Calculated properties

| compound | space group | theory | electric field gradient V_zz at Ga [×10²¹ V/m²] | gallium electric field gradient (EFG) asymmetry parameter | Ga quadrupolar coupling constant C_Q (absolute value) [MHz] | maximum gallium nuclear quadrupole resonance (NQR) frequency [MHz] | electric field gradient V_zz at Al [×10²¹ V/m²] | aluminum electric field gradient (EFG) asymmetry parameter |
|---|---|---|---|---|---|---|---|---|
| ordered Ti2Ga0.5Al0.5 | C2/m, #12 | r²SCAN | 6.60 | 0.43 | 27.3 | 14.1 | 2.64 | 0.18 |